DFT results

Co$_4$PtCu in P$\bar{6}$ was studied in vdW-DF2, where its net moment equals 1.14 μB/atom.
ZrTiVN$_3$ in P3m1 ((0001)-plane biaxial strain: +0.8%) was studied in DFT-r2SCAN, where its strain normal to the (0001) plane equals -0.650 %.
Within DFT-PBEsol, YLu3Cu4C4 in Cmmm is found to have a shear modulus (Hill average) of 59.54 GPa, a Young's modulus (Hill average) of 155.2 GPa, a highest zone-centre vibration of the computed cell of 862.1 cm⁻¹, an energy relative to the I-42m order of 1.677 meV/atom, a Poisson's ratio (Hill average) of 0.304 and a longitudinal speed of sound in a polycrystal of 4.946 km/s.
Co2CuPtIr2Si6 in Pm was studied in DFT-r2SCAN, where its density equals 9.144 g/cm³, its mean distance to the nearest neighbour equals 2.293 Å, its lattice constant a equals 6.052 Å, its lattice constant b equals 3.756 Å, its lattice constant c equals 7.666 Å and its β of the conventional cell equals 104.4 °.